optB88-vdW gives zirconium ditelluride [P-3m1, no. 164] (remark: without LO-TO splitting) a highest phonon wavenumber at q = 0 (without LO–TO splitting) of 209 cm-1. PBE+D3(BJ) gives lead(II) oxide [P4/nmm, no. 129] (constrained to the SnO lattice) (remark: without LO-TO splitting) a highest phonon wavenumber at q = 0 (without LO–TO splitting) of 477 cm-1. Stillinger-Weber (force field) gives Hg4Zn4S7Se [P3m1] (remark: without LO-TO splitting) a highest phonon wavenumber at q = 0 (without LO–TO splitting) of 448 cm-1. MACE-MPA-0 (machine-learned potential) predicts that In2BAlSb4 [P-4m2, no. 115] (remark: without LO-TO splitting) has a highest phonon wavenumber at q = 0 (without LO–TO splitting) of 374 cm-1. GFN1-xTB (tight binding) gives In5B2N7 [R3m, no. 160] (remark: without LO-TO splitting) a highest phonon wavenumber at q = 0 (without LO–TO splitting) of 1053 cm-1. PBEsol predicts that Zr2GeSiS2 [P-4m2, no. 115] (remark: without LO-TO splitting) has a highest phonon wavenumber at q = 0 (without LO–TO splitting) of 325 cm-1. PET-OMat-S (machine-learned potential) gives PbSn2SSe2 [P-3m1, no. 164] (remark: without LO-TO splitting) a highest phonon wavenumber at q = 0 (without LO–TO splitting) of 183 cm-1. MACE-MPA-0+D3(BJ) (machine-learned potential) predicts that Cd4HgSe5 [P63mc] (remark: without LO-TO splitting) has a highest phonon wavenumber at q = 0 (without LO–TO splitting) of 189 cm-1.